Computed values

With r2SCAN, we obtain for an In atom (with a share of the trapped electrons; neighbours O at 2.04, 2.12 and 2.17 Å; nearest metal In at 2.77 Å; 2.07 Å from the defect) at an O vacancy (charge 0; the missing O was bonded to 2 In and 1 Zn; nearest metals In at 2.1 Å, In at 2.2 Å, Zn at 2.5 Å, Zn at 2.8 Å and Zn at 3.6 Å) in amorphous InGaZnO₄ with a low mass density of 4.75 g cm⁻³ (remark: not checked against measurements; a learned potential made the glass; with the core hole its sign may differ) an initial-state In 1s core-level shift (CLS) from the mean In binding energy in the defect-free film of 0.57 eV and an initial-state indium 1s core-electron binding energy minus that of the same atom without the defect of 0.25 eV.

With DD-RSH-CAM, we obtain for sulfur at the oxygen position in α-NbO₂ (space group I4₁/a, #88) (16f position, CN = 3 (Nb), average neighbour distance 2.04 Å) (remark: this charge state isn't settled) a d_min(S–Nb), q = +2 of 2.35 angstrom, a magnitude of the S displacement from its lattice site for defect charge +2 of 0.12 angstrom, a d_min(S–Nb), q = 0 of 2.35 angstrom and a magnitude of the S displacement from its lattice site for defect charge 0 of 0.12 angstrom.

With HSE06+rVV10 on r2SCAN+rVV10 geometries, we obtain for one calcium atom on an unsupported GaSe monolayer with one selenium vacancy on the upper side (remark: the same calculation in r2SCAN+rVV10 missed its lab check) a transition-state energy for penetration relative to the free atom of -1.60 eV and a ΔE_TS for passing through the sheet (ref. adatom on pristine sheet) of -0.11 eV.

Calculations on Al₂O₃ (aluminum oxide) (space group R-3c, #167) (corundum structure, uniaxial compression along [10-10], all other stress components relaxed) with PBEsol yield a compressive Cauchy stress at a compressive strain of 0.8% of 3.24 GPa, a compressive Cauchy stress at a compressive strain of 2% of 8.36 GPa, a compressive Cauchy stress at a compressive strain of 4% of 17.4 GPa, a compressive Cauchy stress at a compressive strain of 6% of 27.5 GPa, a compressive Cauchy stress at a compressive strain of 8% of 38.0 GPa and a compressive Cauchy stress at a compressive strain of 10% of 49.5 GPa.

With r2SCAN molecular dynamics, we obtain for one impact of a neutral 25 eV He atom on W(100) without adsorbates (projectile launched perpendicular to the surface, aimed to miss one top-layer tungsten atom by 1.65 Å and another by 1.80 Å, 0 K target, depths taken from the highest host atom, negative above it) (remark: one trajectory, not a mean) an instantaneous separation r between the projectile and its nearest neighbour at 12.5 fs of 1.05 angstrom, an instantaneous separation r between the projectile and its nearest neighbour at 13.8 fs of 1.23 angstrom, an instantaneous separation r between the projectile and its nearest neighbour at 21.7 fs of 1.41 angstrom, an instantaneous separation r between the projectile and its nearest neighbour at 28.2 fs of 1.47 angstrom, an instantaneous separation r between the projectile and its nearest neighbour at 32.4 fs of 1.84 angstrom and an instantaneous separation r between the projectile and its nearest neighbour at 38.4 fs of 3.50 angstrom.

Calculations on Ag on W's site in 2H-WS2 (space group P63/mmc) with DD-RSH-CAM (remark: less sure for a partly filled d or f shell; a lower state may be missing) yield a (-/2-) double acceptor level above the valence band of 1.19 eV and a (-/2-) double acceptor level below the conduction band of 0.42 eV.

Calculations on the third transition state in the aqueous cleavage of the Si-Ge bond of Si(GeH3)(OH)2-GeH3 (a cluster model of SiGe) by HF with acetic acid (3 further explicit waters, etchant at 1 mol/L, its parts already together, associative path; at this point: 2 H transfers) with B3LYP-D4/C-PCM yield a Si-Ge bond distance (bond to the leaving group) of 4.491 angstrom and an unsigned wavenumber of the imaginary mode of 692 cm^-1.

With r2SCAN on r2SCAN+rVV10 geometries, we obtain for a free-standing (111) film of 5 cation layers cut from polar orthorhombic (Pca21) HfO2 (polar axis c, with 1 × (O replaced by 2 F) on each face per 45 Å² cell) (remark: not checked against measurements; includes the effect of the field from its faces' net charge) a slab excess energy over the bulk crystal and isolated HF and H₂O at 0 K, divided by the combined area of both faces of 0.628 J m⁻², a total energy referenced to the monoclinic (P21/c) bulk crystal and isolated HF and H₂O at T = 0 K of 237.6 meV per cation and a reaction energy relative to the bare film per O replaced by 2 F, consuming HF and releasing H₂O (negative if favorable) of -2.451 eV.

Calculations on a free-standing 1.15 nm thick (111) film of Ta (space group Im-3m) (12 atomic layers) with PBEsol on rescaled r2SCAN geometries (remark: functionals differ widely on its moments) yield a maximum magnetic moment per atomic site of 0.00 μB.

With r2SCAN on PBEsol geometries, we obtain for substitutional V on the Mo site at the 1/2⟨111⟩ screw dislocation in Mo (space group Im-3m, #229) (1/2⟨111⟩ dislocation, line along ⟨111⟩, one defect every 8.1 Å along the dislocation) (remark: this method missed its lab check in other metals; only the best place tried, as it's hardly bound or is repelled) a defect–dislocation binding energy, positive for attraction of 0.04 eV.

With r2SCAN+rVV10, we obtain for an m-Hf₀.₅Zr₀.₅O₂ (111) slab in vacuum (P21/c, 10 cation layers) (Hf and Zr ordered on alternating planes, unpassivated) (remark: not checked against measurements) an effective coordination number CN_eff for cation plane 7, starting from the termination with the higher vacuum level of 6.7, an effective coordination number CN_eff for cation plane 8, starting from the termination with the higher vacuum level of 6.7, an effective coordination number CN_eff for cation plane 9, starting from the termination with the higher vacuum level of 6.7 and an effective coordination number CN_eff for cation plane 10, starting from the termination with the higher vacuum level of 5.6.

With r2SCAN+rVV10, we obtain for the reaction Si-O + NH3 → Si-NH2 + H-O of one molecule with one Si-O bond in amorphous SiO₂ structure of typical density obtained via bond-switching moves (product state for one 1.63 Å Si–O bond chosen for a low-energy transition state, attacked Si bonded to 4 O, leaving O bonded to 2 Si with a bond angle of 131°) (remark: the glass is a bond-switching model) a Si–O distance (attacked atom to leaving atom) of 2.89 angstrom, a Si(attacked)–N(molecule) distance of 1.68 angstrom, a distance of the transferred hydrogen atom from the molecule's nitrogen atom of 3.32 angstrom and a separation between the departing oxygen and the hydrogen being transferred of 0.97 angstrom.

With PW6B95-D3(BJ)//ωB97X-D3(BJ), we obtain for the gas-phase abstraction Ir(EtCp)(cod) + H → Ir(cyclo[CH2CH2CHCHCH2CHCHCH])(EtCp) + H2 (cod: 1,5-cyclooctadiene) (remark: the same calculation in ωB97M-V missed its lab check on activation energies) a ΔH‡(298 K) relative to separated reactants on the doublet surface of 3.8 kJ/mol.

Calculations on a C atom (in C7H7O; bonded to 2 H, O and C) of reacted benzaldehyde (turned into C7H7O (with H from the slab, on Si)) on Si(100)-(2×1) with two H atoms per dimer, one at each end (adsorbate coverage of 0.85 per nm²) with PBEsol ΔSCF on r2SCAN+rVV10 geometries (remark: its lab check passed, but had no case like this; other products may be lower) yield a C 1s binding energy (referenced to the vacuum level of the adsorbate-free surface, calibrated to one measured line) of 290.93 eV.

Calculations on the etch step (*Ge)2(*SiF)GeF + H(g) → (*Ge)2GeHF + *SiF• (H• breaking the Ge-Si dimer bond, from the Ge side) on (100)-(2×1) Si₀.₅Ge₀.₅ with one F on each dimer atom (cell area 1.22 nm²) with HSE06-D3(BJ)//r2SCAN+rVV10 with a ωB97M-V cluster correction (remark: not checked against measurements; one random arrangement of the alloy) yield a reaction energy from the separated reactants to the product of -1.29 eV.

With optB88-vdW//rev-vdW-DF2, we obtain for CHC/Ni(111) (A = 0.85 nm²) (remark: not checked against measurements) a mean formation energy per adsorbate at 1.2 per nm², against CH₄(g) and H₂(g) of 2.61 eV, a mean formation energy per adsorbate at 2.4 per nm², against CH₄(g) and H₂(g) of 2.61 eV, a mean formation energy per adsorbate at 3.5 per nm², against CH₄(g) and H₂(g) of 2.66 eV, a mean formation energy per adsorbate at 4.7 per nm², against CH₄(g) and H₂(g) of 2.71 eV, a mean formation energy per adsorbate at 5.9 per nm², against CH₄(g) and H₂(g) of 2.93 eV and a mean formation energy per adsorbate at 7.1 per nm², against CH₄(g) and H₂(g) of 3.07 eV.

Calculations on an O atom (neighbours Zn at 1.86 Å (which has 4 O), Zn at 1.86 Å (5 O), In at 2.07 Å (6 O); 2.75 Å from the defect) at interstitial H (charge -1; as H on metal; nearest metals Zn at 1.6 Å, In at 1.9 Å, In at 3.0 Å, Zn at 3.3 Å and Zn at 3.3 Å) in amorphous In-Ga-Zn oxide (In:Ga:Zn = 2:2:1) with r2SCAN (remark: not checked against measurements; a learned potential made the glass; usually not the lowest form at this charge; includes a lasting rearrangement of the glass; without the cell's charged background, about 0.2 eV higher per unit of positive charge; with the core hole its sign may differ) yield an initial-state O 1s core-level shift (CLS) from the mean O binding energy in the defect-free film of -0.92 eV and an initial-state oxygen 1s core-electron binding energy minus that of the same atom without the defect of -0.74 eV.

Calculations on the reactant complex of the gas-phase reaction Si(CH3)2(N(CH3)2)2 + Si(O)(OSiH3)2 → Si(CH3)2(N(CH3)2)(OSi(OSiH3)2(N(CH3)2)) (singlet; second reactant: a molecular model of a silanone, which is an Si=O; surface modeled: silica) with PW6B95-D3(BJ)//ωB97X-D3(BJ) (remark: not checked against measurements) yield an enthalpy at 298 K with respect to the infinitely separated reactants of -182.6 kJ/mol.

With PBEsol ΔSCF on HSE06 geometries, we obtain for a Si atom (bonded to 2 O at 1.61 to 1.82 Å and 2 N at 1.71 to 1.73 Å; 2.4 Å from the defect's centre; 1.6 Å into the amorphous SiO2 from the interface at the Si face (0001) of 4H-SiC) at an O vacancy (charge +2; 3.0 Å into the amorphous SiO2 from the interface at the Si face (0001) of 4H-SiC) in a stack of nitrided SiO2 on the polar faces of 4H-SiC (remark: atoms' shifts narrowly missed their lab check; one small model of the interface; the frozen core made Si's shifts 12% too large in test molecules) a Si 2p BE shift vs. the same atom without the defect of 1.78 eV, a contribution of initial-state effects to the silicon 2p XPS shift compared with the same atom without the defect of 1.97 eV and a final-state term of ΔE_B(Si 2p) relative to the same atom in the defect-free model of -0.19 eV.

With harmonic transition-state theory on rev-vdW-DF2, we obtain for the reaction Ru(C2H5)Cp(CO)2* → Ru(cyclo[CCHCHCHCH])(C2H5)(CO)2* + H* on Ru(0001) precovered with 10.1 H per nm² (A = 1.59 nm²) (remark: this method missed its lab check on clean surfaces' barriers; the search may have missed a lower arrangement of the layer; may be too fast, as any rise to the separated fragments isn't counted) a log10(k_f/s⁻¹) at 200 °C of 9.3, a log10(k_f/s⁻¹) at 300 °C of 9.8, a log10(k_f/s⁻¹) at 400 °C of 10.2 and a common logarithm of the reaction probability per surface collision from the gas phase at 300 °C, layer blocking not included of 0.0.

Calculations on the gas-phase dissociation SiBr(NMe2)3 → Si(NMe2)3 + Br with B2GP-PLYP-D3(BJ)//ωB97X-D3(BJ) (remark: not checked against measurements) yield a ΔE_diss(0 K) of 4.36 eV.

Calculations on the gas-phase silylation MoO2F2 + SiH4 → MoO2(SiH3)F + HF with ωB97X-D3(BJ) yield a ΔS‡ (298 K, 1 bar, singlet path, vs. separated reactants) of -129.7 J/(mol K) and a ΔZPVE from the separated reactants to the singlet TS of -1.4 kJ/mol.

Calculations on an adlayer of atomic Cl on Si-terminated Mo5Si3(110) (1.01 nm² cell) with r2SCAN+rVV10//rev-vdW-DF2 (remark: not checked against measurements) yield an average formation energy per adsorbate with respect to Cl₂ gas, 9.0 adsorbates/nm² of -1.98 eV and an average formation energy per adsorbate with respect to Cl₂ gas, 9.9 adsorbates/nm² of -1.84 eV.

With r2SCAN, we obtain for a fluorine interstitial defect paired with a hydrogen interstitial defect in wurtzite GaN (charge 0, Cs symmetry, local vibrational mode: the 4th highest of 8) (remark: may lie within the host's longitudinal optical band) a squared amplitude of the normalised mass-weighted eigenvector on one N atom at a distance of 1.01 Å from the defect H of 0.63, a kinetic energy distribution (KED) fraction for the H atom in the defect of 0.08, a fractional contribution to the mode's kinetic energy from the larger contributor of 2 nitrogen atoms 2.42 Å from the defect's fluorine of 0.06, a kinetic energy distribution (KED) fraction for the F atom in the defect of 0.06 and a proportion of the vibrational mode's kinetic energy carried by an N neighbour 2.42 Å away from the F of the defect (lesser share of 2 such neighbours) of 0.05.

Calculations on gaseous TiCl3(NEt2) (name: trichloro(diethylamido)titanium) with ωB97X-D3(BJ) yield a shortest Ti–Cl bond length (central atom to ligand) of 2.186 angstrom, a largest Ti–Cl separation between centre and ligand of 2.207 angstrom, a Ti–N interatomic distance of 1.807 angstrom, a smallest Cl–Ti–Cl valence angle of 111 °, a widest angle at titanium between two Ti–Cl bonds of 112 ° and a minimum Cl-Ti-N angle of 107 °.

Calculations on the gas-phase dissociation BMe2(NCO) → BMe(NCO) + CH3 with B2GP-PLYP-D3(BJ)//ωB97X-D3(BJ) (remark: not checked against measurements) yield a ΔE_diss(0 K) of 4.30 eV.

Calculations on polar orthorhombic (Pca21) HfO2 with Sr on 3.12% of the cation sites and compensating vacancies on 1.56% of the O sites (stress-free, one quasi-random Hf31SrO63 cell, uniform polarization reversal with the polar and spacer layers swapping roles) with r2SCAN+rVV10 (remark: not checked against measurements) yield a ΔE between final and initial polarization states, E_final − E_initial, with dopants kept on their original sites of 21.8 meV per formula unit and a spontaneous polarization P_s (half the switched charge along c) of 49.6 μC/cm².

With r2SCAN, we obtain for an O atom (bonded to 3 In and 1 Zn; 3.60 Å from the defect) at interstitial H (charge -1; as a hydroxyl; nearest metals Zn at 2.6 Å, In at 2.6 Å, Zn at 3.0 Å, In at 3.0 Å and In at 3.2 Å) in amorphous mixed oxide of indium, gallium and zinc in the atomic proportions 5:1:3 (remark: such values missed their lab check; a learned potential made the glass; it may ionize in a larger cell; metals trap two of the electrons, and in HSE06 such forms are almost never as stable as charge +1; includes a lasting rearrangement of the glass) a ¹⁷O C_Q of 2.50 MHz and an electric field gradient asymmetry parameter of 0.59.

Calculations on an O atom (of a hydroxyl; neighbours Zn at 2.05 Å (which has 4 O), Zn at 2.09 Å (4 O), Zn at 2.13 Å (5 O); H at 0.968 Å; 0.97 Å from the defect) at interstitial H (charge +1; as a hydroxyl; nearest metals Zn at 2.3 Å, Zn at 2.4 Å, Zn at 2.5 Å, Zn at 2.6 Å and Zn at 2.7 Å) in indium zinc oxide (amorphous, 1 In per 3 Zn) with r2SCAN (remark: not checked against measurements; a learned potential made the glass; without the cell's charged background, about 0.2 eV higher per unit of positive charge; with the core hole its sign may differ) yield an initial-state O 1s core-level shift (CLS) from the mean O binding energy in the defect-free film of 0.66 eV and an initial-state oxygen 1s core-electron binding energy minus that of the same atom without the defect of 1.12 eV.

With PBE0-D3(BJ)//ωB97X-D3(BJ), we obtain for the gas-phase ion-pair formation e⁻ + BMe2(NMe3) → BMe2⁻ + NMe3⁺ + e⁻ (remark: not checked against measurements) a reaction threshold energy from thermochemistry at 0 K of 8.72 eV.

Calculations on 4H-SiC (P63mc) with N on 2.08% of the Si sites (1.0×10²¹ cm⁻³) (periodic array of neutral dopants, site beside 4 C (hexagonal), at the undoped r2SCAN lattice, site symmetry 3m, no spin-orbit coupling) with TASK on r2SCAN geometries (remark: not checked against measurements; another form is close in energy, and other methods may prefer it; other states lie between the host-like edges) yield a calculated minimum filled-to-empty band gap E_gap of the doped material across the Brillouin-zone sampling points of 1.166 eV.

Calculations on gaseous SF3Br (name: bromotrifluorosulfur) with binary-encounter-Bethe (BEB) theory on Hartree-Fock orbitals with an ωB97M-V threshold (remark: not checked against measurements) yield a σ_max (total electron-impact ionization) of 8.82 Å² and an electron energy at the ionization cross section maximum of 94 eV.